DFT results

formula; space group; case; functional; remark; highest phonon wavenumber at q = 0 (without LO–TO splitting) [1/cm]
Au2CuSnTe4; I-42m; -; GGA-PBEsol; without LO-TO splitting; 184
NiSr2SeO6; I4/m; -; SevenNet-0+D3(BJ) (machine-learned potential); "not the ground state; without LO-TO splitting"; 726
NbIrGa5; P4/mmm; -; PET-OMat-S (machine-learned potential); without LO-TO splitting; 237
Al4B3As7; Imm2; -; PET-OMat-S (machine-learned potential); without LO-TO splitting; 592
Mn2CdMgTe4; R3m; -; GGA-PBEsol; "not the ground state; without LO-TO splitting"; 264
Y2Pt4InGa; P-3m1; -; PET-OMat-S (machine-learned potential); without LO-TO splitting; 182
Hf3VC3N; R3m; -; PET-MAD-S 1.6 (machine-learned potential); without LO-TO splitting; 702
Hg4Pb3STe6; R3m; -; PET-OMAD-S (machine-learned potential); without LO-TO splitting; 215
C18H10F2N2O4; P-1; 2 GPa; r²SCAN+D3(BJ); without LO-TO splitting; 3282
Al5Ag2Ta; I4/mmm; -; PET-OMat-S (machine-learned potential); without LO-TO splitting; 327
C18H4Cl4As4S4; P-1; 0.5 GPa; rVV10; without LO-TO splitting; 3110
AgCd2InSe4; Cm; -; PET-MAD-S 1.6 (machine-learned potential); without LO-TO splitting; 212